First-principles data

LAK on r2SCAN geometries predicts that a Zn atom (neighbours O at 1.87, 1.87 and 1.98 Å; nearest metal In at 3.12 Å; 2.34 Å from the defect) at an O vacancy (charge +2; the missing O was bonded to 1 In and 3 Zn; nearest metals Zn at 2.2 Å, In at 2.2 Å, Zn at 2.3 Å, Zn at 2.3 Å and In at 2.8 Å) in a-InGaZnO (In:Ga:Zn = 5:1:3) (remark: such values missed their lab check; a learned potential made the glass) has a ⁶⁷Zn quadrupole coupling constant (C_Q) of 50.2 MHz and an EFG asymmetry parameter η of 0.55.

r²SCAN gives a Zn atom (bonded to 4 O; 2.87 Å from the defect) at an O vacancy with one H 4.6 Å away (charge -1; as H on metal; the missing O was bonded to 3 In and 1 Zn; the metals nearest to the vacant site are In at 1.7 Å, In at 2.3 Å, In at 2.5 Å, In at 2.5 Å and Zn at 3.5 Å) in amorphous In-Zn-O with In:Zn = 1:1 (remark: such values missed their lab check; a learned potential made the glass; it may ionize in a larger cell; metals trap two of the electrons, and in HSE06 such forms are almost never as stable as charge +1) a ⁶⁷Zn quadrupole coupling constant (C_Q) of 29.0 MHz and an EFG asymmetry parameter η of 0.36.

r2SCAN with semicore states predicts that a Zn atom (bonded to 5 O at 1.96 to 2.30 Å) in amorphous Ga-Zn-O with Ga:Zn = 1:2 (quenched, defect-free, sample ID 3) (remark: such values missed their lab check; a learned potential made the glass) has a ⁶⁷Zn quadrupole coupling constant (C_Q) of 20.7 MHz.

r²SCAN gives a Zn atom (bonded to 4 O; 2.81 Å from the defect) at an O vacancy holding one H (charge +1; as H on metal; the missing O was bonded to 1 Ga and 3 Zn; nearest metals Ga at 1.8 Å, Zn at 2.0 Å, Zn at 2.3 Å, Zn at 2.8 Å and Ga at 3.4 Å) in amorphous In-Ga-Zn oxide (In:Ga:Zn = 1:3:6) (remark: such values missed their lab check; a learned potential made the glass) a ⁶⁷Zn quadrupole coupling constant (C_Q) of 29.7 MHz and an EFG asymmetry parameter η of 0.46.

LAK on r2SCAN geometries predicts that a Zn atom (bonded to 4 O; 3.71 Å from the defect) at an O vacancy (charge 0; the missing O was bonded to 1 Ga and 3 Zn; nearest metals Zn at 1.5 Å, Zn at 1.6 Å, Zn at 1.6 Å, Ga at 2.6 Å and Zn at 3.2 Å) in amorphous Ga-Zn-O with Ga:Zn = 1:5 (remark: such values missed their lab check; a learned potential made the glass) has a ⁶⁷Zn quadrupole coupling constant (C_Q) of -9.8 MHz.

r²SCAN gives a Zn atom (with a share of the trapped electrons; neighbours O at 1.96, 1.99 and 2.08 Å; nearest metal Zn at 2.44 Å; 1.65 Å from the defect) at an O vacancy (charge 0; the missing O was bonded to 3 Zn; nearest metals Zn at 1.5 Å, Zn at 1.7 Å, Zn at 1.7 Å, Zn at 2.9 Å and Zn at 3.2 Å) in amorphous In-Zn-O with In:Zn = 1:2 (remark: such values missed their lab check; a learned potential made the glass) a ⁶⁷Zn quadrupole coupling constant (C_Q) of 16.5 MHz and an EFG asymmetry parameter η of 0.82.

LAK on r2SCAN geometries gives a Zn atom (bonded to 4 O; 3.61 Å from the defect) at an O vacancy (charge +2; the missing O was bonded to 2 Ga and 2 Zn; nearest metals Ga at 1.9 Å, Zn at 2.4 Å, Ga at 2.4 Å, Zn at 2.5 Å and Zn at 3.6 Å) in a-InGaZnO (In:Ga:Zn = 2:1:3) (remark: such values missed their lab check; a learned potential made the glass; includes a lasting rearrangement of the glass) a ⁶⁷Zn quadrupole coupling constant (C_Q) of 29.6 MHz.

r²SCAN predicts that a Zn atom (bonded to 4 O; 3.28 Å from the defect) at an O vacancy holding one H (charge +1; as H on metal; the missing O was bonded to 1 Ga and 3 Zn; nearest metals Ga at 1.9 Å, Zn at 2.1 Å, Zn at 2.7 Å, Ga at 2.8 Å and Zn at 3.1 Å) in amorphous Ga-Zn-O with Ga:Zn = 1:1 (remark: such values missed their lab check; a learned potential made the glass) has a ⁶⁷Zn quadrupole coupling constant (C_Q) of -16.1 MHz and an EFG asymmetry parameter η of 0.53.

HSE06 on r2SCAN geometries predicts that a Zn atom (bonded to 4 O; to 5 O without the defect; 2.99 Å from the defect) at interstitial H (charge +1; as a hydroxyl; nearest metals Zn at 2.4 Å, In at 2.5 Å, Zn at 2.5 Å, In at 2.6 Å and Zn at 3.0 Å) in amorphous In-Zn oxide (In:Zn = 1:3) (remark: such values missed their lab check; a learned potential made the glass) has a ⁶⁷Zn quadrupole coupling constant (C_Q) of 23.5 MHz.

r²SCAN gives a Zn atom (bonded to 4 O and 1 H; to 3 O without the defect; 1.78 Å from the defect) at an O vacancy with one H 2.1 Å away (charge -1; as H on metal; the missing O was bonded to 2 Ga and 1 Zn; the metals nearest to the vacant site are Ga at 1.4 Å, Ga at 1.4 Å, Zn at 2.1 Å, In at 3.1 Å and Zn at 3.1 Å) in a-InGaZnO (In:Ga:Zn = 1:1:2) (remark: such values missed their lab check; a learned potential made the glass; metals trap two of the electrons, and in HSE06 such forms are almost never as stable as charge +1; the sign means little, as η is near 1) a ⁶⁷Zn quadrupole coupling constant (C_Q) of -22.9 MHz and an EFG asymmetry parameter η of 0.93.

HSE06 on r2SCAN geometries predicts that a Zn atom (bonded to 4 O; 3.09 Å from the defect) at an O vacancy holding one H (charge -1; as H on metal; the missing O was bonded to 2 Ga and 2 Zn; nearest metals Ga at 1.8 Å, Zn at 2.2 Å, Ga at 2.4 Å, Zn at 3.3 Å and Ga at 3.6 Å) in a-InGaZnO (In:Ga:Zn = 1:3:2) (remark: such values missed their lab check; a learned potential made the glass; metals trap two of the electrons, and in HSE06 such forms are almost never as stable as charge +1) has a ⁶⁷Zn quadrupole coupling constant (C_Q) of 22.6 MHz.

r2SCAN with semicore states predicts that a Zn atom (bonded to 5 O at 1.93 to 2.37 Å) in a-InGaZnO (In:Ga:Zn = 3:2:1) (quenched, defect-free, sample ID 6) (remark: such values missed their lab check; a learned potential made the glass) has a ⁶⁷Zn quadrupole coupling constant (C_Q) of 32.3 MHz.